trigonal CrPbInF6 (P3) by rVV10 => net magnetic moment 0.3 μB per atom